DFT results

| formula | case | method | remark | result |
|---|---|---|---|---|
| the reaction CCHCHCHCO* → CHCHCHC* + CO* on Ni(111) | - | r²SCAN+rVV10//rev-vdW-DF2 | the same calculation in rev-vdW-DF2 missed its lab check | activation energy from the adsorbed reactant 0.55 eV |
| reaction NbCp(CO)4* → Nb(CO)4* + (Cp)* on Si-terminated NbSi2(10-12) | - | optB88-vdW//rev-vdW-DF2 | the same calculation in rev-vdW-DF2 missed its lab check; the barrier may be far too high, as the path may not begin at the reactant's lowest pose | activation energy from the adsorbed reactant 1.06 eV; transition-state energy relative to the gas-phase reactant -0.44 eV |
| the reaction SiH3I* → SiH3* + I* on Si-terminated NiSi2(111) | - | rev-vdW-DF2 | this method missed its lab check | activation energy from the adsorbed reactant 0.31 eV; transition-state energy relative to the gas-phase reactant -0.07 eV |
| bond scission H₂O(a) → OH(a) + H(a) on Ru(0001) with an ethylbenzene adlayer of 1.3 molecules/nm² | 1.59 nm² cell, PhEt: ethylbenzene | RPBE//rev-vdW-DF2 | - | activation energy from the adsorbed reactant 0.68 eV; Ea,rev (from separately adsorbed products) 0.99 eV |
| SiCl₂CH₃* dissociation to SiClCH₃* + Cl* at the (0001) surface of cobalt | - | r²SCAN+rVV10//rev-vdW-DF2 | the same calculation in rev-vdW-DF2 missed its lab check | activation energy from the adsorbed reactant 0.00 eV |
| surface reaction cyclo[C(CH₂CH₃)(O)CHCHCHCH](ads) → EtCp(ads) + O(ads) on Rh(211) | - | optB88-vdW//rev-vdW-DF2 | the same calculation in rev-vdW-DF2 missed its lab check | activation energy from the adsorbed reactant 0.41 eV |
| reaction AlCpCl2* → AlCl2* + (Cp)* on Al-terminated Al3Ti(110) | - | optB88-vdW//rev-vdW-DF2 | the same calculation in rev-vdW-DF2 missed its lab check; the saddle has no imaginary mode on a rigid slab | activation energy from the adsorbed reactant 0.53 eV; transition-state energy relative to the gas-phase reactant -1.65 eV |
| scission of surface-bound N₂ to 2 surface-bound N atoms on the Co/Si termination of CoSi₂(110) | - | r²SCAN+rVV10//rev-vdW-DF2 | the same calculation in rev-vdW-DF2 missed its lab check; a much lower path may exist | activation energy from the adsorbed reactant 1.90 eV; transition-state energy relative to the gas-phase reactant 1.19 eV |
| reaction Ni(tmeda)Cl* → Ni(tmeda)* + Cl* on Ni-terminated δ-Ni2Si(100) (axes b < a < c) | tmeda: tetramethylethylenediamine | optB88-vdW//rev-vdW-DF2 | the same calculation in rev-vdW-DF2 missed its lab check; the top lies below the separated reactants or products | activation energy from the adsorbed reactant -0.05 eV |
| the reaction cyclo[CCHCHCHCH]* → cyclo[CCCHCHCH]* + H* on Mo/Si-terminated tetragonal MoSi2(110) | - | optB88-vdW//rev-vdW-DF2 | the same calculation in rev-vdW-DF2 missed its lab check | activation energy from the adsorbed reactant 0.55 eV |
| N₂* dissociation to 2 N* on NH/Mo(110) at a coverage of 7.1 NH/nm² | simulation cell of 1.12 nm² in the surface plane | optB88-vdW//rev-vdW-DF2 | the same calculation in rev-vdW-DF2 missed its lab check on clean surfaces' barriers; the layer has a lower arrangement that the search missed; the layer rearranges into a higher form than its reference, and a lower one may exist; the search may have missed a lower arrangement of the layer | activation energy from the adsorbed reactant 0.63 eV; Ea,rev (from separately adsorbed products) 2.81 eV; transition-state energy relative to that on the clean surface, both referenced to the gas phase 0.62 eV |
| the reaction CHCHCHCHC* → CHCHCH* + CHC* on Al/Ni-terminated NiAl(110) | - | r²SCAN+rVV10//rev-vdW-DF2 | the same calculation in rev-vdW-DF2 missed its lab check | activation energy from the adsorbed reactant 1.24 eV |
| cyclo[CH(SiI)CHCHCHCH]* + * → cyclo[CH(Si)CHCHCHCH]* + I* on NiSi(111) (Ni/Si-terminated) | - | r²SCAN+rVV10//rev-vdW-DF2 | the same calculation in rev-vdW-DF2 missed its lab check; the surface itself rearranges | activation energy from the adsorbed reactant 0.13 eV |
| elementary step SiBr₃I* + * → SiBr₃* + I* on C54-TiSi₂(111) with Si termination | - | RPBE//rev-vdW-DF2 | the reactant is unbound in this method, so this means little | activation energy from the adsorbed reactant 0.27 eV |
| the reaction CH3CH2CH2C* → CH3CH2CHC* + H* on Al-terminated θ-CuAl2(001) | - | optB88-vdW//rev-vdW-DF2 | the same calculation in rev-vdW-DF2 missed its lab check; the surface itself rearranges | activation energy from the adsorbed reactant 1.13 eV |
| the reaction Mo(NH3)F5* → Mo(NH2)F5* + H* on Mo/N-terminated β-Mo2N(001) | - | rev-vdW-DF2 | this method missed its lab check | activation energy from the adsorbed reactant 1.34 eV |
| CHNC* fragmentation step giving CH* + CN* on a CoSi(100) slab with an Co/Si mixed termination | - | rev-vdW-DF2 | this method missed its lab check | activation energy from the adsorbed reactant 0.98 eV |
| CH₃NH₂* → CH₃* + NH₂* on Si-terminated Mo₃Si(110) | - | RPBE//rev-vdW-DF2 | - | activation energy from the adsorbed reactant 2.19 eV; transition-state energy relative to the gas-phase reactant 1.57 eV |
| the reaction Ti(NH2)F* → Ti(NH)F* + H* on N/Ti-terminated TiN(100) | - | r²SCAN+rVV10//rev-vdW-DF2 | the same calculation in rev-vdW-DF2 missed its lab check; the barrier may be too low, as DFT didn't follow the whole path | activation energy from the adsorbed reactant 0.88 eV |
| SiFI(ads) → SiI(ads) + F(ads) on Si-terminated PtSi(011) (axes b < a < c) | - | r²SCAN+rVV10//rev-vdW-DF2 | the same calculation in rev-vdW-DF2 missed its lab check | activation energy from the adsorbed reactant 0.58 eV |
| *AlH₂Br → *AlHBr + *H on Al₃Ta(110) (Al-terminated) | - | RPBE//rev-vdW-DF2 | the top lies below the separated reactants or products | activation energy from the adsorbed reactant 0.54 eV; transition-state energy relative to the gas-phase reactant -1.12 eV |
| reaction Al(C2H5)(acac)* → Al(acac)* + C2H5* on Al-terminated RuAl(100) | acac: acetylacetonate | RPBE//rev-vdW-DF2 | - | activation energy from the adsorbed reactant 1.75 eV |
| SiI₃(ads) → SiI₂(ads) + I(ads) on Si-terminated IrSi(011) (axes b < a < c) | - | r²SCAN+rVV10//rev-vdW-DF2 | the same calculation in rev-vdW-DF2 missed its lab check; the saddle has no imaginary mode on a rigid slab | activation energy from the adsorbed reactant 0.01 eV |
| CH₂CH* dissociation to C₂H₂* + H* at the (211) surface of iridium | - | rev-vdW-DF2 | this method missed its lab check | activation energy from the adsorbed reactant 0.60 eV |